Simulation summary

We ran transition-state theory on r²SCAN+rVV10 (no better than guessing on published processes) on the initial uptake of tricarbonyl(trimethylenemethane)ruthenium after the inhibitor aniline (100 Pa; a full layer wherever it stays) on bare Ru(0001) versus amorphous Si3N4 with 4.3 F and 4.3 NH per nm² (precursor at 10 Pa) (remark: this method missed its lab check on sticking probabilities; first steps on ideal surfaces, not a film's selectivity; one patch of a glass that a learned potential made; the slab has a lower form; this approach missed its lab check on selectivity; uptake on Ru(0001) may be too high; uptake on fluorinated Si3N4 may be too low) and found that its log10 of the uptake rate on Ru(0001) over that on fluorinated Si3N4 (150 °C) is 15.0.